Calculated properties

Q: What does DD-PBE0 on HSE06 geometries give for the Si-Y pair (Si$_{\mathrm{Hf}}$–Y$_{\mathrm{Hf}}$) in monoclinic HfO$_{2}$ [#14] (charge 0, spin 1/2, about C1 symmetry, nucleus: Hf with 7 O at 2.02 to 2.32 Å, 2.12 Å from the atom with the most spin) (remark: a lower, rearranged state exists)?
A: The spin-up minus spin-down electron count in the atom's Voronoi cell is -0.002 electrons.